At the r2SCAN+D3(BJ) level, Bi$_{3}$SbSe$_{2}$Te$_{4}$ (R3m, No. 160) (-1.5% uniaxial deformation along [1$\bar{1}$00]) (remark: without LO-TO splitting) shows a maximum zone-center phonon frequency (no LO-TO splitting) of 177 1/cm.
At the PET-OMAD-S (machine-learned potential) level, BaCu$_{2}$ (Fd$\bar{3}$m, No. 227) shows a formation energy per atom of 0.2 eV atom⁻¹.
According to r2SCAN+rVV10, RhPt$_{2}$Al$_{2}$ (C2/m, No. 12) has a N(E) within ~0.4 eV of E$_{F}$ of 0.221 states/eV per atom.
According to HSE, SrIr$_{2}$Ge$_{2}$ (I4/mmm, No. 139) has a calculated electronic band gap of 0.0 eV.
In experiments on unstrained LaGaO3 (orthorhombic perovskite, Pnma), the band gap is 4.4 eV. According to HSE, orthorhombic LaGaO$_{3}$ (shear strain of +3% between the [001] and [010] directions) has a calculated electronic band gap of 5.4 eV.
According to HISS, HfVTa$_{4}$Nb$_{4}$ (P$\bar{1}$, No. 2) has a N(E) within ~0.4 eV of E$_{F}$ of 0.916 states/eV per atom and a mixing energy relative to VTa$_{2}$Nb$_{2}$ and HfTa$_{2}$Nb$_{2}$ in the C2/m structure of 0.580 meV per atom.
According to r²SCAN, ordered In$_{0.5}$Ga$_{0.5}$P (R3m, No. 160) (at the lattice parameters of InGaAs$_{2}$) has a lowest optical phonon frequency at Γ (imaginary shown as negative) of 52.38 1/cm.
At the GGA-PBEsol level, SrPdTe (P$\bar{6}$m2, No. 187) shows a formation energy per atom of -1.1 eV atom⁻¹.
According to PET-OMat-S (machine-learned potential), Mg2InSc3Cu6 (Immm) has a transverse wave speed c$_{T}$ in a polycrystalline solid of 2.549 km/s and a Debye temperature (elastic) of 334.2 K.
According to GGA-PBEsol, Ca2C3 (C2/m) has a lowest optical phonon frequency at Γ (imaginary shown as negative) of 158.6 1/cm.
At the LDA level, Rb$_{2}$PoCl$_{6}$ (Fm$\bar{3}$m, No. 225) shows a lowest optical phonon frequency at Γ (imaginary shown as negative) of -35.53 1/cm.
At the LDA level, TiAlSb (P4/nmm, No. 129) shows a mean atomic volume of 19 Å3/atom.
At the MACE-MPA-0 (machine-learned potential) level, VTiSi$_{2}$C$_{4}$ (P3m1, No. 156) shows a G$_{VRH}$ of 71.45 GPa, a modulus of elasticity (Hill average) of 187.2 GPa, a C11 of 290.8 GPa, a C12 of 110.7 GPa, a C13 of 88.49 GPa and a C33 of 322.2 GPa.
According to r²SCAN, ordered Mg$_{0.75}$Zn$_{0.25}$O (Cmmm, No. 65) (ε$_{biax}$ = +2% in the (001) plane) has a mean atomic volume of 10 Å3/atom.
According to GGA-PBEsol, InAl$_{2}$P$_{2}$Bi (I$\bar{4}$m2, No. 119) has a formation energy per atom of -0.2 eV atom⁻¹.
According to r²SCAN, MoAs$_{2}$ (C2/m, No. 12) (ε$_{biax}$ = -1.6% in the (001) plane) has a lowest optical phonon frequency at Γ (imaginary shown as negative) of 143.3 1/cm.
At the PBEsol+SOC level, CeZrPd2Sb2 (C2/m) shows a magnetic moment of 0.0 μB/atom.
At the PET-OMAD-S (machine-learned potential) level, InAl3P3As (Pmm2) shows a G$_{VRH}$ of 36.02 GPa, a modulus of elasticity (Hill average) of 93.01 GPa, a VRH Poisson's ratio of 0.291, a H$_{V}$ (empirical estimate) of 5.439 GPa, a longitudinal acoustic velocity (polycrystalline average) of 5.995 km/s and a transverse wave speed c$_{T}$ in a polycrystalline solid of 3.255 km/s.
According to HSE, Cs3Ag2Cl2Br3 (I4/mmm) (+1% uniaxial strain along [110]) has a calculated smallest valence-to-conduction band gap at the same k-point of 3.893 eV.
At the RPA@r2SCAN level, MgScB$_{4}$ (Pmmm, No. 47) (1/1 superlattice) shows a formation energy per atom of -0.5 eV atom⁻¹.
At the r²SCAN level, Lu$_{2}$C$_{3}$N$_{6}$ (R$\bar{3}$c, No. 167) shows a calculated smallest valence-to-conduction band gap at the same k-point of 4.590 eV.
According to PET-OMat-S (machine-learned potential), HfPdCu (P4/nmm) has a mean atomic volume of 16 Å3/atom.
At the LDA level, MgSO$_{4}$ (Cmcm, No. 63) (at p = 7.5 GPa) shows a G$_{VRH}$ of 70.00 GPa, a modulus of elasticity (Hill average) of 175.8 GPa, a VRH Poisson's ratio of 0.256, a longitudinal acoustic velocity (polycrystalline average) of 7.891 km/s and a transverse wave speed c$_{T}$ in a polycrystalline solid of 4.521 km/s.
At the LAK level, ZnSb$_{2}$ (I4$_{1}$22, No. 98) (at the lattice parameters of CdSb$_{2}$) shows a N(E) within ~0.2 eV of E$_{F}$ of 0.154 states/eV per atom.